Computed values

hybrid DFT (HSE06) run on BaLaAu2Zn2 (P-3m1) finished: enthalpy of formation = -0.62 eV per atom
DFT (LDA) run on SnPb4Se2Te3 (R3m) (remark: doubtful: it includes the strain energy of another functional's geometry) finished: enthalpy of formation = -0.46 eV per atom
DFT-PBEsol run on TaRu2Sb (#123) finished: enthalpy of formation = -0.06 eV per atom
MACE-MPA-0 (machine-learned potential) run on BaPtZn2 (#166) finished: enthalpy of formation = -0.52 eV per atom
PET-OMat-S+D3(BJ) (machine-learned potential) run on MgZn5S2Te4 (#8) finished: enthalpy of formation = -0.61 eV per atom
RPA@r²SCAN run on MgHfAu2 (#225) finished: enthalpy of formation = -0.52 eV per atom
PET-OMAD-S+D3(BJ) (machine-learned potential) run on Ca4Se2BrCl3 (Cm) finished: enthalpy of formation = -2.34 eV per atom
DFT (r2SCAN) run on K3RbBr4 (Cmmm) finished: enthalpy of formation = -2.08 eV per atom
hybrid DFT (HSE06) run on LuC8 (P6/mmm) (remark: doubtful: it includes the strain energy of another functional's geometry) finished: enthalpy of formation = 0.03 eV per atom
rVV10 run on MoSTe (#187) finished: enthalpy of formation = -0.50 eV per atom
DFT-PBEsol run on Cs2SrPb2Se2S2 (#12) finished: enthalpy of formation = -1.10 eV per atom
DFT-PBEsol run on Ga3NP2 (#186) finished: enthalpy of formation = -0.24 eV per atom
DFT-PBEsol run on Rb2ScInIBr5 (P1) finished: enthalpy of formation = -1.62 eV per atom
DFT (r2SCAN) run on HfAuMg2 (#216) finished: enthalpy of formation = -0.21 eV per atom
DFT (r2SCAN) run on Ti4NiPt3Ge4 (P-43m) finished: enthalpy of formation = -0.91 eV per atom
DFT (LDA) run on In3SeS (#10) finished: enthalpy of formation = -0.44 eV per atom
RPA@r²SCAN run on TaRh (#123) finished: enthalpy of formation = -0.47 eV per atom
PET-OMat-S (machine-learned potential) run on MgZn2Se2Te (#36) finished: enthalpy of formation = -0.80 eV per atom
PET-MAD-S 1.6 (machine-learned potential) run on In2AlSbAs2 (#156) finished: enthalpy of formation = -0.35 eV per atom
PBEsol+D3(BJ) run on GeSeSO8 (#8) finished: enthalpy of formation = -1.06 eV per atom
r²SCAN+D3(BJ)-ATM run on Ca2ScWS3O3 (P1) finished: enthalpy of formation = -2.32 eV per atom
DFT-PBEsol run on YAlO3 (#156) finished: enthalpy of formation = -3.09 eV per atom; vs lab value: YAlO3 (perovskite, Pnma): formation enthalpy -1813.4 kJ/mol (298 K)
AM05 run on Li4Co (#87) (remark: doubtful: it includes the strain energy of another functional's geometry) finished: enthalpy of formation = 0.27 eV per atom
DFT (r2SCAN) run on PbBiO2I (#107) finished: enthalpy of formation = -1.28 eV per atom
DFT-PBEsol run on In4TeN3 (#221) finished: enthalpy of formation = 0.79 eV per atom
PET-OMat-S+D3(BJ) (machine-learned potential) run on Na2GeMoN4 (#82) finished: enthalpy of formation = -0.46 eV per atom
MS-B86bl run on PrIrSi (#129) (remark: doubtful: it includes the strain energy of another functional's geometry) finished: enthalpy of formation = -0.89 eV per atom
MS-PBEl run on LiVOsGe (#216) finished: enthalpy of formation = -0.36 eV per atom
MACE-MPA-0 (machine-learned potential) run on HgMg2ZnSeTe3 (#38) finished: enthalpy of formation = -0.64 eV per atom
PET-OMat-S (machine-learned potential) run on Mn2GaGe (#225) finished: enthalpy of formation = 0.01 eV per atom
DFT (LDA) run on ScInAlN3 (P3m1) finished: enthalpy of formation = -1.24 eV per atom
hybrid DFT (HSE06) run on CoPt2Al4 (#166) finished: enthalpy of formation = -0.96 eV per atom